{"compound": "Ca8As5P", "space_group": "I-4", "system": "neutral As interstitial, 28-atom cell", "method": "DFT (PBEsol)", "DOS near EF (about ±0.4 eV) [states/eV per atom]": 0.273}
{"compound": "FeCo3Ga2", "space_group": "P-3m1", "method": "DFT (PBEsol)", "DOS near EF (about ±0.4 eV) [states/eV per atom]": 0.534, "spin polarization near the Fermi level [%]": -1.36, "Voigt–Reuss–Hill shear modulus [GPa]": 88.66, "Young's modulus (Voigt–Reuss–Hill average) [GPa]": 233.2, "elastic stiffness c11 [GPa]": 367.4, "elastic stiffness c12 [GPa]": 148.3}